{"compound": "BeGa2O4", "space_group": "P21/m", "method": "PET-OMat-S+D3(BJ) (machine-learned potential)", "lowest Γ-point phonon frequency excluding acoustic modes (imaginary reported as negative) [1/cm]": 76.07}
{"compound": "Th3Ge2", "space_group": "P4/mbm", "system": "-0.75% biaxial strain in the (001) plane", "method": "PBEsol", "lowest Γ-point phonon frequency excluding acoustic modes (imaginary reported as negative) [1/cm]": 62.26}